{"compound": "Ge2 O6 Sn1", "space_group": "C2/c", "system": "(0 0 1) face, 10.6 Å slab", "method": "PBE+D3(BJ)", "ionization potential [eV]": 7.3}
{"compound": "Bi1 Cu1 O1 Se1", "space_group": "P4/nmm", "system": "(1 0 0) face, 7.9 Å slab", "method": "PBE", "ionization potential [eV]": 4.3}